## Co2RhGa4 (I4/mmm)
DFT-r2SCAN results
maximum on-site magnetic moment: 1.07 μ_B
μ_0M_s: 0.00 T
unsigned degree of spin polarisation at E_F: 0.00 %
magnetic energy difference ΔE = E_other − E_FM (lowest-energy other order): -25 meV per magnetic atom

## Zr2CuGe2 (C2/m)
DFT-r2SCAN results
D_calc: 7.55 g cm⁻³
energy relative to competing phases: 13 meV/atom
cohesion energy: 5.32 eV atom⁻¹
DOS(E_F): 0.43 per eV per atom

## SrMgMo2N4 (strontium magnesium molybdenum nitride) (P-3m1)
DFT-r2SCAN results
shear modulus: 166 GPa
Young's modulus E: 404 GPa

## CaAlO2 (P-1)
DFT-r2SCAN results
ΔE_f: -2.95 eV atom⁻¹